Computed values

compound, case, theory, remark, mean energy of the minority-spin Pb s level in the conduction band (above the valence band edge) [eV], bottom of the minority-spin Pb s level in the conduction band (above the valence band edge) [eV], top of the minority-spin Pb s level in the conduction band (above the valence band edge) [eV], filling of the minority-spin Pb s level in the conduction band [%], share on Pb of the minority-spin Pb s level in the conduction band [%]
InGaZnO4 (R3m) with Pb on 6.25% of the In sites (7.7×10²⁰ cm⁻³), "crystal with Ga and Zn in separate layers, periodic array of neutral dopants, at the undoped r2SCAN lattice, no spin-orbit coupling", r2SCAN, not checked against measurements; its carriers are neither clearly free nor bound, 1.89, 1.78, 1.97, 0.0, 30